First-principles data

Compound, Symmetry, Case, Functional, Remark, Result
Ba2ZrTiO6, Fm-3m, -, LDA+U, -, electron effective mass 0.58 m_e
AlCuTe2, No. 164, "neutral Te_Cu, 36-atom cell, from the pure elements", PET-OMat-S (machine-learned potential), -, formation energy 1.10 eV
MoRe3Te8, No. 6, -, PBE+D3(BJ), -, formation energy -0.04 eV/atom
TiHfO4, No. 11, "neutral H_i, 24-atom cell, from the pure elements", DFT (PBEsol), doubtful: it includes the strain energy of another functional's geometry, formation energy 1.21 eV
In2TeSe, -, "(110)-oriented film, about 9 Å thick ({100} on the underlying cubic axes)", DFT-LDA, "doubtful: the k-mesh, or the interpolation on it, may be too coarse", work function 4.66 eV
W3S5Te, Cm, "sheet, 2 layers", HSE06@PBE, doubtful, electron affinity 3.00 eV
MoWAl, No. 107, -, r2SCAN meta-GGA, -, lattice constant a 3.246 Å; lattice constant c 8.836 Å; density 10.94 g/cm³; mean distance to the nearest neighbour 2.687 Å; shortest distance between two atoms 2.647 Å
ZnSiN2, P3m1, -, PET-OMat-S (machine-learned potential), -, lowest optical phonon at the zone centre (negative if imaginary) 169.8 cm⁻¹